Calculated properties

clean (010) face of orthorhombic NiSi (Pnma, shortest axis b), surface Ni atom (bonded to 4 Si, and to In of the adsorbate; 0.1 Å below the adsorbate-free surface's top heavy atom; one of 2 alike) beside reacted InMe3 (split into CH3In (on Ni and Si) and 2 × CH3 (on Si)), surface coverage 0.89 nm⁻² by RPBE ΔSCF on r²SCAN+rVV10 geometries (remark: its lab check passed, but had no case like this; the thin slab distorts; the surface is metastable, as it has a lower form; its calibration, in a metal, may not carry over; other products may be lower) -> Ni 2p3/2 binding energy (referenced to the Fermi level, calibrated to one measured line) 852.86 eV
NiAl(110) (clean surface), surface Ni atom (bonded to 6 Al and 3 Ni, and to S of the adsorbate; 0.1 Å above the adsorbate-free surface's top heavy atom) beside reacted SF6 (split into F3S (on Ni) and 3 × F (on Al)), surface coverage 1.08 nm⁻² by r²SCAN ΔSCF on r²SCAN+rVV10 geometries (remark: its lab check passed, but had no case like this; other products may be lower) -> Ni 2p3/2 binding energy (referenced to the Fermi level, calibrated to one measured line) 853.82 eV, Ni 2p3/2 BE shift from the substrate signal 0.94 eV, initial-state contribution to the Ni 2p3/2 core-level shift relative to the substrate peak 0.99 eV, final-state relaxation term in BE(Ni 2p3/2) − BE(substrate Ni 2p3/2) -0.05 eV